Calculated properties

h-BN (P63/mmc), Al on B's site next to a vacancy of N, at the measured lattice, charge 0, spin 1/2, about C2 symmetry, nucleus: B with 2 N at 1.43 Å, with the most spin, mean of 2 alike
functional: HSE06
boron-11 quadrupole coupling constant (QCC): 3.75 MHz
η: 0.33
Voronoi spin population of the atom: 0.339 electrons
PAW-sphere s spin population of the atom: 0.053 electrons
l = 1 component of the spin population in the atom's PAW sphere: 0.153 electrons